isolated slab with 6 metal-atom layers built from bulk P42/nmc ZrO2 in the (101) orientation, indexed using lattice constants 3.6 × 3.6 × 5.2 Å, uncoated, 1 V_O and 2 Zr-site Gd per lateral cell of 45 Å², dopants confined to the outermost cation plane by r2SCAN+rVV10 (remark: not checked against measurements) -> dopant-induced mean bond-vector change of cation layer 1 (layers counted from the face near the dopants) 0.40 Å, dopant-induced mean bond-vector change of cation layer 2 (layers counted from the face near the dopants) 0.43 Å, dopant-induced mean bond-vector change of cation layer 3 (layers counted from the face near the dopants) 0.11 Å, dopant-induced mean bond-vector change of cation layer 4 (layers counted from the face near the dopants) 0.03 Å, dopant-induced mean bond-vector change of cation layer 5 (layers counted from the face near the dopants) 0.02 Å, dopant-induced mean bond-vector change of cation layer 6 (layers counted from the face near the dopants) 0.05 Å
M-phase (P21/c) HfO2 (-111) film with 6 layers of metal ions and vacuum on both sides, bare surfaces, 1 Si at Hf sites per 44 Å² cell, dopants in the central layers, away from both surfaces by r2SCAN+rVV10 (remark: not checked against measurements) -> mean Δ bond vector, doped vs undoped, cation layer 1 from the surface, symmetrized over both faces 0.07 Å, mean Δ bond vector, doped vs undoped, cation layer 2 from the surface, symmetrized over both faces 0.11 Å, mean Δ bond vector, doped vs undoped, cation layer 3 from the surface, symmetrized over both faces 0.22 Å
M-phase (P21/c) ZrO2 (001) film with 6 layers of metal ions and vacuum on both sides, dopants in the second cation layer: 1 Zn for Zr and 1 O vacancy in a bare 2×1 cell of 54 Å² by r2SCAN+rVV10 (remark: not checked against measurements) -> dopant-induced mean bond-vector change of cation layer 1 (layers counted from the face near the dopants) 0.53 Å, dopant-induced mean bond-vector change of cation layer 2 (layers counted from the face near the dopants) 0.63 Å, dopant-induced mean bond-vector change of cation layer 3 (layers counted from the face near the dopants) 0.11 Å, dopant-induced mean bond-vector change of cation layer 4 (layers counted from the face near the dopants) 0.04 Å, dopant-induced mean bond-vector change of cation layer 5 (layers counted from the face near the dopants) 0.02 Å, dopant-induced mean bond-vector change of cation layer 6 (layers counted from the face near the dopants) 0.01 Å
slab model of the orthorhombic Pca21 ZrO2 (010) surface (free-standing, 6 cation layers), polar c direction, nothing adsorbed, each 54 Å² 2×1 cell with 1 O vacancy and 2 La in place of Zr, La in the second cation plane from the top by r2SCAN+rVV10 (remark: not checked against measurements) -> dopant-induced mean bond-vector change of cation layer 1 (layers counted from the face near the dopants) 0.60 Å, dopant-induced mean bond-vector change of cation layer 2 (layers counted from the face near the dopants) 0.72 Å, dopant-induced mean bond-vector change of cation layer 3 (layers counted from the face near the dopants) 0.34 Å, dopant-induced mean bond-vector change of cation layer 4 (layers counted from the face near the dopants) 0.09 Å, dopant-induced mean bond-vector change of cation layer 5 (layers counted from the face near the dopants) 0.03 Å, dopant-induced mean bond-vector change of cation layer 6 (layers counted from the face near the dopants) 0.01 Å
slab model of the orthorhombic Pca21 ZrO2 (001) surface (free-standing, 6 cation layers), [001] polar axis, 1×2 in-plane cell, 2 × (OH⁻ added to the positive side, H⁺ to the negative side), 2 × Zr→Y substitution and 1 × O vacancy in each 53 Å² cell, dopants at mid-thickness by r2SCAN+rVV10 (remark: not checked against measurements; the doped film is only metastable) -> mean bond-vector displacement upon doping in cation plane 1, counted from the positive polarization face 0.02 Å, mean bond-vector displacement upon doping in cation plane 2, counted from the positive polarization face 0.05 Å, mean bond-vector displacement upon doping in cation plane 3, counted from the positive polarization face 0.17 Å, mean bond-vector displacement upon doping in cation plane 4, counted from the positive polarization face 0.34 Å, mean bond-vector displacement upon doping in cation plane 5, counted from the positive polarization face 0.53 Å, mean bond-vector displacement upon doping in cation plane 6, counted from the positive polarization face 0.49 Å
unsupported 6-cation-layer slab model of the rutile (P42/mnm) SnO2 (110) surface, 1 Ge_Sn in a bare 2×1 cell of 43 Å², dopants in the innermost layers by r2SCAN+rVV10 (remark: not checked against measurements) -> mean Δ bond vector, doped vs undoped, cation layer 1 from the surface, symmetrized over both faces 0.01 Å, mean Δ bond vector, doped vs undoped, cation layer 2 from the surface, symmetrized over both faces 0.01 Å, mean Δ bond vector, doped vs undoped, cation layer 3 from the surface, symmetrized over both faces 0.05 Å
slab model of the orthorhombic Pca21 Hf0.5Zr0.5O2 (100) surface (free-standing, 6 cation layers), polar axis c, Hf and Zr in alternate planes, 1×2 cell, bare, doped with 1 Ta for Hf and 1 N for O per 51 Å² cell, dopants in the middle layers by r2SCAN+rVV10 (remark: not checked against measurements; the doped film is only metastable) -> average bond-vector distortion on doping, cation layer 1 counted from the higher-vacuum-level face of the undoped film 0.03 Å, average bond-vector distortion on doping, cation layer 2 counted from the higher-vacuum-level face of the undoped film 0.05 Å, average bond-vector distortion on doping, cation layer 3 counted from the higher-vacuum-level face of the undoped film 0.08 Å, average bond-vector distortion on doping, cation layer 4 counted from the higher-vacuum-level face of the undoped film 0.05 Å, average bond-vector distortion on doping, cation layer 5 counted from the higher-vacuum-level face of the undoped film 0.02 Å, average bond-vector distortion on doping, cation layer 6 counted from the higher-vacuum-level face of the undoped film 0.01 Å
slab model of the orthorhombic Pca21 ZrO2 (100) surface (free-standing, 6 cation layers), Ps ∥ c, 1×2 cell, bare, 1 substitutional Ce on the Zr site per 51 Å² cell, dopants in the subsurface (second) cation layer by r2SCAN+rVV10 (remark: not checked against measurements) -> dopant-induced mean bond-vector change of cation layer 1 (layers counted from the face near the dopants) 0.08 Å, dopant-induced mean bond-vector change of cation layer 2 (layers counted from the face near the dopants) 0.10 Å, dopant-induced mean bond-vector change of cation layer 3 (layers counted from the face near the dopants) 0.05 Å, dopant-induced mean bond-vector change of cation layer 4 (layers counted from the face near the dopants) 0.02 Å, dopant-induced mean bond-vector change of cation layer 5 (layers counted from the face near the dopants) 0.01 Å, dopant-induced mean bond-vector change of cation layer 6 (layers counted from the face near the dopants) 0.01 Å
M-phase (P21/c) HfO2 (001) film with 6 layers of metal ions and vacuum on both sides, bare 2×1 supercell of 53 Å² with 1 La substituting for Hf and 1 interstitial H, dopants in the surface cation layer by r2SCAN+rVV10 (remark: not checked against measurements) -> dopant-induced mean bond-vector change of cation layer 1 (layers counted from the face near the dopants) 0.35 Å, dopant-induced mean bond-vector change of cation layer 2 (layers counted from the face near the dopants) 0.10 Å, dopant-induced mean bond-vector change of cation layer 3 (layers counted from the face near the dopants) 0.04 Å, dopant-induced mean bond-vector change of cation layer 4 (layers counted from the face near the dopants) 0.02 Å, dopant-induced mean bond-vector change of cation layer 5 (layers counted from the face near the dopants) 0.01 Å, dopant-induced mean bond-vector change of cation layer 6 (layers counted from the face near the dopants) 0.01 Å
freestanding (001)-oriented antipolar Pbca HfO2 thin film with a thickness of 6 cation layers, 10.0 × 5.2 × 5.0 Å cell setting, adsorbate-free, 2 Hf-site Gd dopant(s) and 1 vacant O site(s) per 52 Å² cell, dopants at mid-thickness by r2SCAN+rVV10 (remark: not checked against measurements) -> mean Δ bond vector, doped vs undoped, cation layer 1 from the surface, symmetrized over both faces 0.18 Å, mean Δ bond vector, doped vs undoped, cation layer 2 from the surface, symmetrized over both faces 0.21 Å, mean Δ bond vector, doped vs undoped, cation layer 3 from the surface, symmetrized over both faces 0.30 Å